Calculated properties

Task: estimate the r2SCAN+rVV10 result for KCdSbCl<sub>6</sub> (P312).
Answer: mean Bader charge on potassium atoms 0.87 e, mean Bader charge on cadmium atoms 1.23 e, mean Bader charge on antimony atoms 1.71 e and mean Bader charge on chlorine atoms -0.64 e

Q: What does r2SCAN+rVV10 give for C<sub>16</sub>H<sub>22</sub>N<sub>4</sub>NiO<sub>10</sub>S<sub>2</sub> (P-1)?
A: The occupation n_2p per N atom is 3.7, the occupied N 2p band center relative to the valence band maximum is -5.47 eV, the occupation n_1s per H atom is 0.5, the occupied H 1s band center relative to the valence band maximum is -7.09 eV, the occupation n_3d per Ni atom is 8.3 and the occupied Ni 3d band center relative to the valence band maximum is -1.30 eV.